DFT results

[r²SCAN] GaAlO3 [C2/m, monoclinic], random solid solution: E_form = -2.68 eV per atom
[r²SCAN] monoclinic CuLaS2 [P2_1/c, monoclinic], (011) surface, Cu termination above S, from the bulk band edges: electron affinity χ = 3.29 eV